First-principles data

According to MACE-MPA-0+D3(BJ) (machine-learned potential), the point defect V_Mg[0] (site 3 of 3) in Mg6CdZnO8 (#123) (relative to the pure elements, supercell of 32 atoms) has a formation enthalpy of 5.7 eV.

At the LDA level, the point defect Si_i[0] in YScSi2O7 (#12) (relative to the pure elements, supercell of 44 atoms) (remark: doubtful: it includes the strain energy of another functional's geometry) shows a formation enthalpy of 4.0 eV.

According to AM05, the point defect V_Ge[0] in Ge (relative to the pure elements, supercell of 32 atoms) (remark: doubtful) has a formation enthalpy of 2.7 eV. Measurements on Ge (Fd-3m) find a vacancy formation energy of 2.01 eV.

According to r2SCAN+rVV10, the point defect C_i[0] in K2PdC2 (#164) (relative to the pure elements, supercell of 30 atoms) (remark: doubtful) has a formation enthalpy of 3.3 eV.